First-principles data

| Crystal | Case | Functional | Remark | Average nearest-neighbor distance ⟨d_NN⟩ [Å] | Distance between the outermost atomic planes [Å] | Average distance from the Cr site to its 5 nearest neighbors [Å] |
|---|---|---|---|---|---|---|
| CrMoO6 | sheet, on the lattice of WMoO6 | PBE | doubtful | 1.771 | 6.158 | 1.845 |